DFT results

hybrid DFT (HSE06) predicts that the (100) face of Ge₂STe (#11) (5.8 Å film) has a mean distance to the closest neighbouring atom of 2.536 Å, a geometric slab thickness excluding atomic radii of 3.121 Å and a minimum interatomic distance of 2.346 Å.
DFT-PBEsol gives the (100) surface of U2Co2In (P4/mbm) (7.3 Å film) a mean distance to the closest neighbouring atom of 2.535 Å, a geometric slab thickness excluding atomic radii of 5.804 Å and a minimum interatomic distance of 2.438 Å.
r2SCAN+D3(BJ) predicts that a two-dimensional crystal of ReMo₂Se₆ (#8) (2 layers) has a mean distance to the closest neighbouring atom of 2.501 Å, a z_max − z_min of the atomic positions of 9.811 Å and an average interlayer spacing of 6.451 Å.
hybrid DFT (HSE06) predicts that the (001) face of orthorhombic calcium zirconium trioxide (#62) (5.6 Å film) has a mean distance to the closest neighbouring atom of 2.058 Å, a geometric slab thickness excluding atomic radii of 4.615 Å and a minimum interatomic distance of 1.932 Å.
r2SCAN+D3(BJ) gives a sheet of Nb2Mo3Se10 (Cm) (1 layer) a mean distance to the closest neighbouring atom of 2.546 Å, a z_max − z_min of the atomic positions of 3.388 Å, a unit-cell edge length a of 3.371 Å and a lattice constant b of 29.16 Å.
hybrid DFT (HSE06) predicts that the (112̄0) face of Al₃Ga₂PAs₄ (#160) (8.0 Å film) has a mean distance to the closest neighbouring atom of 2.406 Å, a geometric slab thickness excluding atomic radii of 6.533 Å and a minimum interatomic distance of 2.322 Å.
hybrid DFT (HSE06) gives the (010) face of CuGeNO (#26) (13.5 Å film) a mean distance to the closest neighbouring atom of 1.824 Å, a geometric slab thickness excluding atomic radii of 10.37 Å and a minimum interatomic distance of 1.757 Å.
DFT (r2SCAN) gives the (11-20) surface of Sc4RhAu2Ag (R-3m) (4.7 Å film) a mean distance to the closest neighbouring atom of 2.666 Å, a geometric slab thickness excluding atomic radii of 2.415 Å and a minimum interatomic distance of 2.570 Å.